Calculated properties

At the PBE level, Cd$_7$S$_2$Se$_5$ [Immm] (29% unlike-species pairs, Immm ordering) shows a volume of 23 Å³ per atom.